DFT results

1. SnRe₃S₄Te₄ (space group R3m), neutral vacant sulfur site (Va_S) (next to 2 Re), periodic cell with 24 atoms: LDA density of states within about 0.4 eV of the Fermi level 0.445 states/eV per atom
2. Zn7S5Te2 (space group Cm): HISS theoretical widest gap near the Fermi level 2.332 eV, theoretical gap between filled and empty levels 2.332 eV
3. Al₅Ir (space group I4/mcm), neutral interstitial hydrogen (Hᵢ), periodic cell with 24 atoms: r2SCAN-L density of states within about 0.4 eV of the Fermi level 0.260 states/eV per atom
4. InPdZr₆(100) slab (space group I4/mmm), 4.4 Å slab: PBEsol surface energy 1.56 J/m2